r2SCAN+rVV10 run on Pb2ZnO2Cl2 (No. 12), +1.5% (001) biaxial strain finished: distance from Cl to its farthest first-shell neighbor = 2.681 angstrom, ε_zz (z normal to the (001) plane) = -1.560 %
hybrid DFT (HSE06) run on Ca4H6BrCl (C2/m), -1.5% uniaxial strain along [010] finished: distance from Cl to its farthest first-shell neighbor = 3.345 angstrom, average strain perpendicular to the loading direction = 0.439 %
HSE06+D3 run on C4H20B4Cl2N2O6 (P-1), at 3 GPa finished: distance from Cl to its farthest first-shell neighbor = 2.122 angstrom, ΔV/V = -14.95 %
r2SCAN+D3(BJ) run on C8H12Cl4N4O2V2 (No. 2), pressure: 2 GPa finished: distance from Cl to its farthest first-shell neighbor = 2.397 angstrom, ΔV/V = -11.82 %
r2SCAN+rVV10 run on Sr2Pb4O4BrCl3 (No. 1) finished: distance from Cl to its farthest first-shell neighbor = 2.884 angstrom
rev-vdW-DF2 run on hafnium tetrachloride (No. 13), +1% (001) biaxial strain finished: distance from Cl to its farthest first-shell neighbor = 2.657 angstrom, ε_zz (z normal to the (001) plane) = -0.487 %
HSE06+D3 run on C16H4Cl4N4 (No. 2), pressure: 1.5 GPa finished: distance from Cl to its farthest first-shell neighbor = 1.700 angstrom, ΔV/V = -10.05 %
HSE06+D3 run on C2Cl4N3P (No. 63), -1% [001] uniaxial strain finished: distance from Cl to its farthest first-shell neighbor = 1.962 angstrom, average strain perpendicular to the loading direction = 0.088 %
HSE06+D3 run on C4Cl4S3 (No. 2), pressure: 2 GPa finished: distance from Cl to its farthest first-shell neighbor = 2.030 angstrom, ΔV/V = -15.59 %
HSE06+D3 run on C4Cl6 (C2/m), at 3 GPa finished: distance from Cl to its farthest first-shell neighbor = 1.757 angstrom, ΔV/V = -29.52 %
HSE06+D3 run on SnCl3Br (Pmn21), at 1 GPa finished: distance from Cl to its farthest first-shell neighbor = 2.291 angstrom, ΔV/V = -14.20 %
r2SCAN+D3(BJ) run on C6H8Cl6Cu2N4 (No. 2) (remark: not the ground state) finished: distance from Cl to its farthest first-shell neighbor = 2.640 angstrom
r2SCAN+rVV10 run on PtSCl2 (P-1) finished: distance from Cl to its farthest first-shell neighbor = 2.387 angstrom
HSE06+D3 run on C18H10Cl2 (P-1), at 2 GPa finished: distance from Cl to its farthest first-shell neighbor = 1.712 angstrom, ΔV/V = -11.50 %
r2SCAN+D3(BJ) run on C12H12Br2Cl2AuN2 (P-1) finished: distance from Cl to its farthest first-shell neighbor = 1.721 angstrom
r2SCAN+D3(BJ) run on C10H10Cl4N2Pt (No. 12), pressure: 2 GPa finished: distance from Cl to its farthest first-shell neighbor = 2.775 angstrom, ΔV/V = -7.672 %